Simulation summary

[r2SCAN] O-vacancy defect in low-density a-InGaZnO₄ (4.75 g cm⁻³), electron chemical potential at the CBM, 30 sampled sites that can bind excess electrons (remark: a learned potential made the glass; not checked against measurements): share of sites most stable in charge state 0 = 73 %, share of sites most stable in charge state +2 = 27 %